Calculated properties

The reaction [I]* + Hf(NMe2)4 → NMe2* + [I]Hf(NMe2)3* (Hf(NMe2)4 = tetrakis(dimethylamido)hafnium) at a full inhibitor layer of iodoethane (bound by EtI → C2H4* + I* + ½ H2; 2.5 per nm²), less one molecule per cell, on clean (0001) facet of Ru (1.57 nm² surface unit cell, gas-phase pressure of 10 Pa) was studied in transition-state theory on r²SCAN+rVV10 (remark: not checked against measurements; with estimated vibrations), where its log10 of the prefactor of the reaction from the adsorbed state in s⁻¹ (250 °C) equals 13.1 and its log10 of the rate constant of the reaction from the adsorbed state in s⁻¹ (250 °C) equals 5.9.
An H atom (neighbours In at 1.82 Å (which has 4 O), In at 1.93 Å (5 O); nearest O at 2.54 and 2.61 Å) at an O vacancy holding two H (charge 0; as one H on metal and a hydroxyl; the missing O was bonded to 3 In; nearest metals In at 2.0 Å, In at 2.1 Å, In at 2.3 Å, Zn at 3.0 Å and Zn at 3.2 Å) in InGaZnO4 in the amorphous state was studied in HSE06 on r²SCAN geometries (remark: such values missed their lab check, which had only other elements; a learned potential made the glass; it may ionize in a larger cell; includes a lasting rearrangement of the glass), where its quadrupole coupling C_Q of ²H equals 0.065 MHz and its field-gradient asymmetry η equals 0.18.
The reaction Hf(NMe2)4 → HfC8H24N4(H)* (in which the surface's O-H bond parts, with what it took from the surface in brackets; Hf(NMe2)4 = tetrakis(dimethylamido)hafnium) at a full inhibitor layer of ethanol (bound by EtOH + OH* → C2H5O* + H2O; 5.9 per nm²) on amorphous HfO2 with 6.7×10¹⁴ OH/cm² (slab cell with a surface area of 1.19 nm²) was studied in r²SCAN+rVV10 (remark: one patch of a glass that a learned potential made), where its Bader charge of the reacting O atom at the transition state equals -1.31 e, its Bader charge of the reacting H atom at the transition state equals 0.56 e and its Bader charge of the reacting N atom at the transition state equals -1.16 e.
Within r2SCAN, an O atom (bonded to 3 In and 1 Ga; 3.89 Å from the defect) at interstitial H (charge +1; as a hydroxyl; nearest metals In at 2.6 Å, Ga at 2.6 Å, In at 2.6 Å, Ga at 2.6 Å and In at 2.9 Å) in a-In–Ga–Zn–O with cation ratio In:Ga:Zn = 2:1:1 (remark: not checked against measurements; a learned potential made the glass; includes a lasting rearrangement of the glass; without the cell's charged background, about 0.2 eV higher per unit of positive charge; with the core hole its sign may differ) is found to have an initial-state O 1s binding-energy shift (relative to its element's mean in the defect-free film) of -0.23 eV and an initial-state O 1s binding-energy shift (relative to the same atom without the defect) of -0.02 eV.